DFT results

Crystal	Case	Theory	Remark	Proposed-path barrier height with the reactants adsorbed far apart as the zero of energy [eV]
reaction MoI2* + H* → MoI* + HI* on the Mo(321) surface	-	r2SCAN+rVV10//rev-vdW-DF2	the same calculation in rev-vdW-DF2 missed its lab check; no saddle, and the path may rise further; the top lies below the separated reactants or products	2.21
the reaction Cu(Me-amd)* + O* → Cu* + CH3NC(CH3)(O)NCH3* on Cu(111)	Me-amd: N,N'-dimethylacetamidinate	rev-vdW-DF2	this method missed its lab check; no saddle was found on the path	1.46
surface reaction Mo(NH2)Br2(ads) + H(ads) → Mo(NH2)Br(ads) + HBr(ads) on Mo/N-terminated β-Mo2N(001)	-	optB88-vdW//rev-vdW-DF2	the same calculation in rev-vdW-DF2 missed its lab check; close to its periodic image, so may depend on the cell's size; no saddle, and the path may rise further	2.28
reaction RhH(PF3)2* + H* → Rh(PF3)2* + H2* on the Rh(111) surface	-	RPBE//rev-vdW-DF2	a bond is so stretched that an adsorbate may be little more than its pieces; a ligand is bound by another atom than usual; the barrier may be far too high, as the path may not begin at the reactant's lowest pose; no saddle was found on the path	0.67